r²SCAN+rVV10 run on single Cu adatom on the Cu_0.75Pt_0.25 surface alloy on Cu(111) (alloyed in the top layer only) (remark: this method missed its lab check on metal adatoms; the added element's arrangement is assumed) finished: Eb of the adatom relative to the free atom (negative = bound) = -3.121 eV
r²SCAN with HSE06 band edges run on indium gallium zinc oxide (R3m, No. 160), Ir(Zn), each chemical potential set to the energy per atom of the pure element (remark: not checked against measurements) finished: defect formation energy at mid-gap = 3.12 eV, favored charge state for the Fermi level at the gap center = 2 e
r²SCAN ΔSCF on HSE06 geometries run on amorphous Al2O3 on amorphous InGa3Zn2O8, O atom (bonded to 1 Ga at 1.90 Å, 2 Zn at 1.97 Å and 1 In at 2.20 Å; 5.8 Å into the amorphous InGa3Zn2O8 from the interface) in a stack (remark: atoms' shifts narrowly missed their lab check; one small model of the interface) finished: O 1s binding energy shift relative to the average inside the amorphous InGa3Zn2O8 = -0.15 eV
DD-r²SCAN run on m-zirconium dioxide, F(i), M_tot = 1 μ_B at q = 0, M_tot = 0 μ_B at q = -1, metastable state at q = 0 (remark: such values missed their lab check) finished: emission bandwidth at 0 K for electron capture by a center of charge 0 = 0.66 eV
r²SCAN-D4//PBE0-D3(BJ) run on gas-phase reaction AlH2(NMe2) → AlH + HNMe2 (remark: not checked against measurements) finished: ΔH(298 K) of reaction = 235.8 kJ mol⁻¹
PBEsol run on tetragonal ZrO2:Lu,Nb (P42/nmc, 3.12% Lu and 3.12% Nb relative to all cations), σ = 0, single SQS configuration, Zr30LuNbO64 (remark: not checked against measurements) finished: average ion-clamped dielectric constant ε∞ = 5.59
harmonic transition-state theory on r²SCAN+rVV10//rev-vdW-DF2 run on the reaction Ru(dmbd)(CO)3* + O* → Ru(CO)3* + CH3C(CH2)C(CH2)(CH3)O* on Ru(0001), dmbd: 2,3-dimethylbutadiene (remark: the same calculation in rev-vdW-DF2 missed its lab check on barriers; a ligand is bound by another atom than usual; only an estimate, as no saddle converged) finished: log10 of the forward rate coefficient in s⁻¹ per surface site at 200 °C, for unit coverages of the reactants = -10.4, log10 of the forward rate coefficient in s⁻¹ per surface site at 300 °C, for unit coverages of the reactants = -6.0, log10 of the forward rate coefficient in s⁻¹ per surface site at 400 °C, for unit coverages of the reactants = -2.9
TASK on r²SCAN geometries run on Si3Ge:As (P-4m2, [As] = 7.5×10²⁰ cm⁻³, 6.25% of Ge sites), ordered-alloy model without spin-orbit coupling, periodic arrangement of neutral dopant atoms, undoped bulk r2SCAN cell dimensions (remark: not checked against measurements) finished: energy of the conduction valley at 0.33 of the way from Γ to Z relative to the band edge (undoped host) = 0.254 eV, change on doping in the energy of the conduction valley at 0.33 of the way from Γ to Z relative to the band edge = 0.059 eV